* a shorted capacitor of polar (Pca21) HfO2 (001) between Nb(110) electrodes, 8 cation planes thick, bcc Nb strained to fit the film, abrupt single-domain model, polarization counted from cubic fluorite, at the interface that the polarization points toward: r2SCAN+rVV10 (remark: not checked against measurements) N_contacts/A for O(film)–Nb(electrode) 10.2 per nm², smallest interatomic separation between film-side O and electrode-side Nb 2.10 Å, avg. contact length, film O to electrode Nb 2.20 Å, N_contacts/A for Hf(film)–Nb(electrode) 31.8 per nm², smallest interatomic separation between film-side Hf and electrode-side Nb 2.83 Å, avg. contact length, film Hf to electrode Nb 3.39 Å